{"compound": "AlH(CH3) adsorbed on Al/Ni-terminated NiAl(110) precovered with 3.0 (EtCp) per nm²", "system": "1.64 nm² cell", "method": "rev-vdW-DF2", "remark": "an adsorbed state may be short-lived", "shortest bond from adsorbate Al to surface Ni [Å]": 2.33, "shortest bond from adsorbate Al to surface Al [Å]": 2.74, "shortest bond from adsorbate H to surface Ni [Å]": 1.55, "Al-C bond length within the adsorbate [Å]": 1.98, "C-H bond length within the adsorbate [Å]": 1.10, "Al-H bond length within the adsorbate [Å]": 1.87}